{"compound": "P63/mmc La(0001) on P-4m2 HgCdTe2(112) [zincblende (110)]", "method": "r2SCAN+rVV10", "shortest interatomic distance across the interface [Å]": 3.04, "interfacial dipole energy [eV]": -0.86}
{"compound": "C2/m Al2O3(100) on P42/mnm GeO2(100)", "method": "r2SCAN+rVV10 with HSE06 band edges", "ΔE_v (Al₂O₃ relative to GeO₂) [eV]": 0.60, "ΔE_c (Al₂O₃ relative to GeO₂) [eV]": 3.49}
{"compound": "amorphous Ta1O1.82N0.45 on monolayer WS2", "method": "r2SCAN with hybrid band edges", "remark": "a learned potential made the glass; this method failed its lab check", "CBO (Ta₁O₁.₈₂N₀.₄₅ relative to WS₂) [eV]": 0.338, "VBO (barrier for holes) [eV]": 1.748}
{"compound": "Fm3̄m rhodium (110)/F4̄3m HoAuSn (110) interface", "method": "r2SCAN+rVV10", "shortest interatomic distance across the interface [Å]": 2.62, "interfacial dipole energy [eV]": 0.46}
{"compound": "a-SiO₂/largely crystalline HfO₂ stack with a dipole layer of 50% La/50% Lu oxide", "method": "r2SCAN with HSE06's opening", "remark": "a learned potential made the glass", "computed band gap E_g of the slab [eV]": 4.994}
{"compound": "iron (110)/single-layer tungsten diselenide", "method": "r2SCAN+rVV10 with HSE06 band edges", "remark": "this method failed a lab check: a barrier's change between two contacts, against spectra", "φ_Bn [eV]": 0.785, "φ_Bp [eV]": 0.964}
{"compound": "GaAs/ZnS0.125Se0.875 on GaAs(110)", "method": "HSE06 with spin–orbit coupling", "remark": "this method failed a lab check: barrier for electrons", "ΔE_c (ZnS₀.₁₂₅Se₀.₈₇₅ relative to GaAs) [eV]": 0.032}
{"compound": "C in place of Si at the interface of NiSi2(111) on Si(111), type B", "system": "1.95×10¹⁴ per cm²", "method": "DFT-HSE06", "remark": "another sort of site lies lower; a lone dopant may differ; an idealized interface; the same calculation in r2SCAN failed its lab check", "dopant segregation energy (interface minus Si bulk) [eV]": 0.00, "dopant energy at the interface relative to that in bulk NiSi₂ [eV]": -2.19, "partitioning energy (bulk NiSi₂ minus bulk Si) [eV]": 2.19, "ΔSBH for electrons (doped − undoped) [eV]": 0.00}